Calculated properties

formula	system	method	remark	result
β-Si3N4(0001) with NH2 and NH coverages of 6.0 and 6.0 nm⁻²	band of the scissor of NH2 bonded to Hf and Si (one mode per cell) at the reacting site before the step N-Hf(NH2)(NEtMe)2* + NH3 → N-Hf(NH2)2(NEtMe)* + HNEtMe (earlier: Hf(NEtMe)4 binds at N-H and loses NEtMe as HNEtMe, then NH3 replaces the grafted group's NEtMe with NH2, releasing HNEtMe), 1.5 nm² supercell	r²SCAN+rVV10	not checked against measurements	per-cell infrared absorption intensity for light polarized normal to the surface 3.8 km/mol
corundum (alumina)	ruthenium interstitial, charge +1, spin 1/2, about Ci symmetry, nucleus: O with 4 Al at 1.85 to 1.99 Å, 4.69 Å from the atom with the most spin, mean of 2 alike	r²SCAN on HSE06 geometries	-	¹⁷O NQCC 2.19 MHz; atomic spin population (Voronoi partitioning) 0.004 electrons
silicon	fluorine interstitial paired with the oxygen interstitial, spin state with total moment 1 μB for defect charge 0 and 0 μB for defect charge -1, metastable form of the defect at charge 0	HSE	one charge is never the lowest (negative U); from an extrapolated curve; such values missed their lab check	E(q = 0, R_eq of q = -1) − E(q = 0, R_eq of q = 0) 0.29 eV; S (q = 0, from the q = -1 geometry) 11
reaction AlCpI* → AlI* + (Cp)* on Al/Cu-terminated η2-CuAl(001) (axes b < c < a)	-	harmonic transition-state theory on rev-vdW-DF2	this method missed its lab check on barriers; an adsorbate has partly split; the saddle has no imaginary mode on a rigid slab	base-10 logarithm of the forward reaction rate constant in s⁻¹ at 200 °C 9.2; base-10 logarithm of the forward reaction rate constant in s⁻¹ at 300 °C 9.4; base-10 logarithm of the forward reaction rate constant in s⁻¹ at 400 °C 9.6
reaction TiCpCl3* → Ti(cyclo[CCHCHCHCH])Cl3* + H* on Al-terminated Al3Ti(110) precovered with 8.6 Cl per nm²	1.4 nm² surface supercell	rev-vdW-DF2	this method missed its lab check on clean surfaces' barriers; the surface itself rearranges; the layer rearranges into a higher form than its reference, and a lower one may exist; may include a further rebuilding of the surface; the layer is metastable	E_a,app (from the gas-phase reactant) 1.52 eV
Ir(111) slab with a p(2×2) array of O adatoms in threefold fcc positions (¼ monolayer)	B atom (bonded to 3 C, and to O of the surface) of intact adsorbed BMe3, surface coverage 0.98 nm⁻²	r²SCAN on r²SCAN+rVV10 geometries	-	B Bader charge (ground state) 2.01 e; Bader charge of B with the core hole (hole charge included) 0.38 e; extra electrons in the adsorbate's Bader volumes with the core hole relative to the ground state (overestimate of charge transfer) 0.53
aluminum nitride	substitutional beryllium on the aluminum site paired with a nitrogen monovacancy, overall spin moment 0 μB when the defect charge is 0, 1 μB when it is -1	HISS	such values missed their lab check	spectral width of the emission at T = 0 K (h⁺ capture, initial q = -1) 0.56 eV
the reaction NiCp(NO)* → Ni(cyclo[CCHCHCHCH])(NO)* + H* on Si-terminated NiSi2(111) precovered with 7.8 H per nm²	1.15 nm² cell	rev-vdW-DF2	this method missed its lab check on clean surfaces' barriers; the surface itself rearranges; the layer rearranges into a higher form than its reference, and a lower one may exist; it binds differently on the clean surface	ΔE_a,app (covered − clean), with gas-phase reference states 1.24 eV
Cl adatom on Ta(100)	-	transition-state theory on r²SCAN+rVV10	this method missed its lab check on barriers	k_hop per path along the easiest direction (T = 25 °C) 9.6e+08 s⁻¹; k_hop per path along the easiest direction (T = 100 °C) 5.4e+09 s⁻¹; k_hop per path along the easiest direction (T = 250 °C) 3.9e+10 s⁻¹; k_hop per path along the easiest direction (T = 400 °C) 1.2e+11 s⁻¹
thermal TiSi ALD on Si-terminated TiSi(210) (b < c < a) using a TiCl4/SiH2I2 pulse sequence	doses: 10 Pa for 2 s then 100 Pa for 10 s, with 5 s purges	a mean-field microkinetic model on r²SCAN+rVV10//rev-vdW-DF2 (worse than guessing on published processes)	this model missed its lab check; some by-products' volatility is assumed; no growth of TiSi; that may be false, as this functional puts deposition too far uphill	net growth per cycle (GPC) of Si at 100 °C 0.00 atoms/nm²; net growth per cycle (GPC) of Ti at 100 °C 0.00 atoms/nm²; net growth per cycle (GPC) of Si at 200 °C 0.00 atoms/nm²; net growth per cycle (GPC) of Ti at 200 °C 0.00 atoms/nm²; net growth per cycle (GPC) of Si at 300 °C 0.00 atoms/nm²; net growth per cycle (GPC) of Ti at 300 °C 0.00 atoms/nm²
amorphous HfO2 with 6.7 F atoms/nm²	F atom (bonded to Hf of the surface; one of 2 alike) of reacted NF3 (split into NO (with O from the slab, with no bond to the surface) and 3 × F (on Hf)), surface coverage 0.84 nm⁻²	PBEsol ΔSCF on r²SCAN+rVV10 geometries	not checked against measurements; one small patch, and a learned potential made the glass; the surface is metastable, as it has a lower form; other products may be lower	F 1s XPS chemical shift referenced to the F atom bonded to N in the free NF3 molecule -4.76 eV
a regular Si atom (as a self-trapping site) near the interface of HfO2/SiO2 on Si(001) (model 2)	2.3 Å into the amorphous SiO2 from interface 3, the second interface of SiO2 with HfO2, at a site bonded to 4 O	r²SCAN	one site in one model; shallow levels aren't counted	stable charge q for E_V ≤ E_F ≤ E_C of Si 0.00 e